{"compound": "tetragonal Pd₅PtAl₂", "space_group": "I4/mmm", "method": "MACE-MPA-0 (machine-learned potential)", "remark": "doubtful: the cell and its end members may not have kept one structure", "energy relative to the composition-weighted average of Pt₃Al and Pd₃Al in their Pm3̄m forms [meV atom⁻¹]": -7.946}
{"compound": "Nb5Te4", "space_group": "I4/m", "system": "N substituting for Te, 1 in 12", "method": "PET-OMAD-S (machine-learned potential)", "energy of substitution [eV]": 0.0}
{"compound": "hexagonal Au₂Ga₂Sb", "space_group": "P6₃/mmc", "system": "(0001) surface, 19.2 Å slab", "method": "LDA", "work function [eV]": 4.4}
{"compound": "Ga3Al2P3Sb2", "space_group": "R3m", "system": "(11-20) surface, 8.1 Å film", "method": "PBEsol", "IP [eV]": 5.0}